Sn5Te6 (No. 12) | r2SCAN+rVV10 | 46 component of the elastic stiffness tensor in Voigt notation 9.7 GPa
YbBi2 (No. 63) | r2SCAN+rVV10 | 11 component of the elastic stiffness tensor in Voigt notation 71.9 GPa | 12 component of the elastic stiffness tensor in Voigt notation 28.4 GPa | 13 component of the elastic stiffness tensor in Voigt notation 50.4 GPa | 22 component of the elastic stiffness tensor in Voigt notation 71.6 GPa | 23 component of the elastic stiffness tensor in Voigt notation 34.1 GPa | 33 component of the elastic stiffness tensor in Voigt notation 76.6 GPa
AgIn6Sn (No. 2) | DFT-r2SCAN | 45 component of the elastic stiffness tensor in Voigt notation -1.5 GPa | 46 component of the elastic stiffness tensor in Voigt notation -2.2 GPa | 56 component of the elastic stiffness tensor in Voigt notation -0.2 GPa
C8H12Br4 (P21/c) | r2SCAN+rVV10 | 46 component of the elastic stiffness tensor in Voigt notation -1.6 GPa
BaPdF5 (No. 2) | DFT-r2SCAN | 45 component of the elastic stiffness tensor in Voigt notation -1.1 GPa | 46 component of the elastic stiffness tensor in Voigt notation -5.5 GPa | 56 component of the elastic stiffness tensor in Voigt notation 7.5 GPa
RuPd2Pt (No. 99) | DFT-r2SCAN | 11 component of the elastic stiffness tensor in Voigt notation 386 GPa | 12 component of the elastic stiffness tensor in Voigt notation 144 GPa | 13 component of the elastic stiffness tensor in Voigt notation 186 GPa | 33 component of the elastic stiffness tensor in Voigt notation 313 GPa | 44 component of the elastic stiffness tensor in Voigt notation 111 GPa | 66 component of the elastic stiffness tensor in Voigt notation 86.8 GPa
Sr3MnFeO7 (No. 107) | r2SCAN+U | 11 component of the elastic stiffness tensor in Voigt notation 268 GPa | 12 component of the elastic stiffness tensor in Voigt notation 80.5 GPa | 13 component of the elastic stiffness tensor in Voigt notation 88.0 GPa | 33 component of the elastic stiffness tensor in Voigt notation 252 GPa | 44 component of the elastic stiffness tensor in Voigt notation 81.1 GPa | 66 component of the elastic stiffness tensor in Voigt notation 105 GPa
CrB-type NdPt | DFT-r2SCAN | 44 component of the elastic stiffness tensor in Voigt notation 41.5 GPa | 55 component of the elastic stiffness tensor in Voigt notation 42.3 GPa | 66 component of the elastic stiffness tensor in Voigt notation 25.1 GPa
C7H4OCl2 (No. 4) | r2SCAN+rVV10 | 46 component of the elastic stiffness tensor in Voigt notation -4.2 GPa
TmTc2 (No. 194) | DFT-r2SCAN | 11 component of the elastic stiffness tensor in Voigt notation 211 GPa | 12 component of the elastic stiffness tensor in Voigt notation 194 GPa | 13 component of the elastic stiffness tensor in Voigt notation 150 GPa | 33 component of the elastic stiffness tensor in Voigt notation 256 GPa | 44 component of the elastic stiffness tensor in Voigt notation 13.1 GPa
Zn2Se3O8 (No. 15) | DFT-r2SCAN (remark: elastically unstable) | 44 component of the elastic stiffness tensor in Voigt notation 11.5 GPa | 55 component of the elastic stiffness tensor in Voigt notation 31.4 GPa | 66 component of the elastic stiffness tensor in Voigt notation 2.9 GPa | 15 component of the elastic stiffness tensor in Voigt notation 2.0 GPa | 25 component of the elastic stiffness tensor in Voigt notation 1.2 GPa | 35 component of the elastic stiffness tensor in Voigt notation -1.2 GPa
GdNiSi2 (No. 63) | DFT-r2SCAN | 44 component of the elastic stiffness tensor in Voigt notation 94.9 GPa | 55 component of the elastic stiffness tensor in Voigt notation 71.7 GPa | 66 component of the elastic stiffness tensor in Voigt notation 84.9 GPa
CaAg2(CO3)2 (R-3) | DFT-r2SCAN (remark: elastically unstable) | 11 component of the elastic stiffness tensor in Voigt notation 124 GPa | 12 component of the elastic stiffness tensor in Voigt notation 83.4 GPa | 13 component of the elastic stiffness tensor in Voigt notation 59.4 GPa | 33 component of the elastic stiffness tensor in Voigt notation 72.9 GPa | 44 component of the elastic stiffness tensor in Voigt notation -12.6 GPa | 14 component of the elastic stiffness tensor in Voigt notation 2.6 GPa
Bi6MgO4(AsO4)4 (P-1) | DFT-r2SCAN | 11 component of the elastic stiffness tensor in Voigt notation 139 GPa | 12 component of the elastic stiffness tensor in Voigt notation 18.7 GPa | 13 component of the elastic stiffness tensor in Voigt notation 37.6 GPa | 22 component of the elastic stiffness tensor in Voigt notation 120 GPa | 23 component of the elastic stiffness tensor in Voigt notation 42.9 GPa | 33 component of the elastic stiffness tensor in Voigt notation 78.6 GPa
Sr2SnO(PO4)2 (C2/c) | DFT-r2SCAN | 11 component of the elastic stiffness tensor in Voigt notation 177 GPa | 12 component of the elastic stiffness tensor in Voigt notation 61.7 GPa | 13 component of the elastic stiffness tensor in Voigt notation 75.5 GPa | 22 component of the elastic stiffness tensor in Voigt notation 234 GPa | 23 component of the elastic stiffness tensor in Voigt notation 67.9 GPa | 33 component of the elastic stiffness tensor in Voigt notation 142 GPa
C26H20B2Cl2N4O4 (P-1) | r2SCAN+rVV10 | 45 component of the elastic stiffness tensor in Voigt notation -1.8 GPa | 46 component of the elastic stiffness tensor in Voigt notation -0.7 GPa | 56 component of the elastic stiffness tensor in Voigt notation -1.1 GPa
BaCo(PO4)2 (No. 148) | r2SCAN+U | 15 component of the elastic stiffness tensor in Voigt notation -1.3 GPa
Nb2SiTe4 (P-1) | r2SCAN+rVV10 | 45 component of the elastic stiffness tensor in Voigt notation 1.7 GPa | 46 component of the elastic stiffness tensor in Voigt notation 1.6 GPa | 56 component of the elastic stiffness tensor in Voigt notation 15.3 GPa
La8Co3Pt (No. 1) | DFT-r2SCAN | 45 component of the elastic stiffness tensor in Voigt notation -0.9 GPa | 46 component of the elastic stiffness tensor in Voigt notation -1.1 GPa | 56 component of the elastic stiffness tensor in Voigt notation -2.0 GPa
La4Mg3In (No. 166) | DFT-r2SCAN | 11 component of the elastic stiffness tensor in Voigt notation 77.2 GPa | 12 component of the elastic stiffness tensor in Voigt notation 21.5 GPa | 13 component of the elastic stiffness tensor in Voigt notation 12.8 GPa | 33 component of the elastic stiffness tensor in Voigt notation 84.8 GPa | 44 component of the elastic stiffness tensor in Voigt notation 18.2 GPa | 14 component of the elastic stiffness tensor in Voigt notation -13.1 GPa
La5CO4 (Immm) | DFT-r2SCAN | 11 component of the elastic stiffness tensor in Voigt notation 212 GPa | 12 component of the elastic stiffness tensor in Voigt notation 65.1 GPa | 13 component of the elastic stiffness tensor in Voigt notation 98.2 GPa | 22 component of the elastic stiffness tensor in Voigt notation 232 GPa | 23 component of the elastic stiffness tensor in Voigt notation 64.1 GPa | 33 component of the elastic stiffness tensor in Voigt notation 200 GPa
YSc(AsO4)2 (No. 119) | DFT-r2SCAN | 11 component of the elastic stiffness tensor in Voigt notation 254 GPa | 12 component of the elastic stiffness tensor in Voigt notation 48.8 GPa | 13 component of the elastic stiffness tensor in Voigt notation 103 GPa | 33 component of the elastic stiffness tensor in Voigt notation 343 GPa | 44 component of the elastic stiffness tensor in Voigt notation 73.7 GPa | 66 component of the elastic stiffness tensor in Voigt notation 26.3 GPa
Sr2ScPd3As4 (No. 115) | DFT-r2SCAN | 11 component of the elastic stiffness tensor in Voigt notation 122 GPa | 12 component of the elastic stiffness tensor in Voigt notation 58.9 GPa | 13 component of the elastic stiffness tensor in Voigt notation 72.0 GPa | 33 component of the elastic stiffness tensor in Voigt notation 117 GPa | 44 component of the elastic stiffness tensor in Voigt notation 34.4 GPa | 66 component of the elastic stiffness tensor in Voigt notation 24.9 GPa
ZrTa5C5 (No. 12) | DFT-r2SCAN | 46 component of the elastic stiffness tensor in Voigt notation 0.5 GPa
MgVO3 (No. 62) | r2SCAN+U | 11 component of the elastic stiffness tensor in Voigt notation 429 GPa | 12 component of the elastic stiffness tensor in Voigt notation 111 GPa | 13 component of the elastic stiffness tensor in Voigt notation 162 GPa | 22 component of the elastic stiffness tensor in Voigt notation 361 GPa | 23 component of the elastic stiffness tensor in Voigt notation 80.9 GPa | 33 component of the elastic stiffness tensor in Voigt notation 318 GPa
NiMn2Fe3(PO4)6 (No. 1) | r2SCAN+U | 11 component of the elastic stiffness tensor in Voigt notation 170 GPa | 12 component of the elastic stiffness tensor in Voigt notation 104 GPa | 13 component of the elastic stiffness tensor in Voigt notation 68.1 GPa | 22 component of the elastic stiffness tensor in Voigt notation 201 GPa | 23 component of the elastic stiffness tensor in Voigt notation 91.0 GPa | 33 component of the elastic stiffness tensor in Voigt notation 172 GPa
La4Pd12Ag (No. 229) | DFT-r2SCAN | 11 component of the elastic stiffness tensor in Voigt notation 153 GPa | 12 component of the elastic stiffness tensor in Voigt notation 98.4 GPa | 44 component of the elastic stiffness tensor in Voigt notation 24.0 GPa
RbCO3 (C2/c) | DFT-r2SCAN | 46 component of the elastic stiffness tensor in Voigt notation -0.8 GPa
Y2Pd3ZnSi4 (No. 115) | DFT-r2SCAN | 11 component of the elastic stiffness tensor in Voigt notation 198 GPa | 12 component of the elastic stiffness tensor in Voigt notation 73.1 GPa | 13 component of the elastic stiffness tensor in Voigt notation 119 GPa | 33 component of the elastic stiffness tensor in Voigt notation 178 GPa | 44 component of the elastic stiffness tensor in Voigt notation 50.7 GPa | 66 component of the elastic stiffness tensor in Voigt notation 45.2 GPa
CoPt5P (No. 123) | DFT-r2SCAN | 11 component of the elastic stiffness tensor in Voigt notation 329 GPa | 12 component of the elastic stiffness tensor in Voigt notation 223 GPa | 13 component of the elastic stiffness tensor in Voigt notation 167 GPa | 33 component of the elastic stiffness tensor in Voigt notation 353 GPa | 44 component of the elastic stiffness tensor in Voigt notation 71.4 GPa | 66 component of the elastic stiffness tensor in Voigt notation 144 GPa
Sr2Ni5Si4 (No. 12) | DFT-r2SCAN | 44 component of the elastic stiffness tensor in Voigt notation 54.2 GPa | 55 component of the elastic stiffness tensor in Voigt notation 31.5 GPa | 66 component of the elastic stiffness tensor in Voigt notation 31.0 GPa | 15 component of the elastic stiffness tensor in Voigt notation 4.3 GPa | 25 component of the elastic stiffness tensor in Voigt notation -7.6 GPa | 35 component of the elastic stiffness tensor in Voigt notation 17.8 GPa
Hf2ZrC3 (No. 62) | DFT-r2SCAN | 11 component of the elastic stiffness tensor in Voigt notation 486 GPa | 12 component of the elastic stiffness tensor in Voigt notation 109 GPa | 13 component of the elastic stiffness tensor in Voigt notation 126 GPa | 22 component of the elastic stiffness tensor in Voigt notation 506 GPa | 23 component of the elastic stiffness tensor in Voigt notation 109 GPa | 33 component of the elastic stiffness tensor in Voigt notation 487 GPa